Computed values

- GaBi (P4/nmm, tetragonal), cadmium on the gallium site, 25% Cd substitution: DFT-PBE lattice constant a 4.671 Å, mean distance from the doped site to its 8 nearest neighbours 3.206 Å, change in volume per atom 2.324 %
- (110) chalcopyrite ZnGeAs2 surface, 7.9 Å thick layer: PBE0@PBE ionization potential 5.62 eV
- BiBr3 (P-31m, trigonal): PBE+D3(BJ) lattice constant a 7.132 Å, lattice constant c 6.413 Å
- NbVC (P3m1, trigonal): vdW-DF-cx (remark: doubtful: the average over energy may be far from the value at the Fermi level itself, and can even change the other way) density of states within about 0.4 eV of the Fermi level 0.628 states/eV per atom
- Mg4SSeTe2 (Pm), Bi substituting for Se, 1 in 4: MS2 (remark: doubtful) net spin moment of the cell 0.333 μB, largest spin moment on one atom 0.100 μB
- CoNiGeSi (Pmc21): MACE-MPA-0 (machine-learned potential) lowest optical phonon at the zone centre (negative if imaginary) 130.5 cm⁻¹
- (001) Fe2As surface (P4/nmm, tetragonal), 11.6 Å thick layer: DFT-r2SCAN (remark: doubtful: it includes the strain energy of another functional's geometry) surface energy 0.52 J/m²
- VAl3O6 (R3): revTPSS calculated widest gap near the Fermi level 2.638 eV, calculated gap between filled and empty levels 0.000 eV